Formula & Symmetry & System & Functional & Result \\
\hline
Na$_{2}$Zn$_{2}$O$_{3}$ & P4$_{3}$2$_{1}$2 & +1% biaxial strain in the (100) plane & r2SCAN meta-GGA & calculated lowest direct bandgap 1.762 eV \\
CoPdGe$_{2}$ & Pmn2$_{1}$ & - & PET-MAD-S 1.6 (machine-learned potential) & V/N 14.5 Å³/atom \\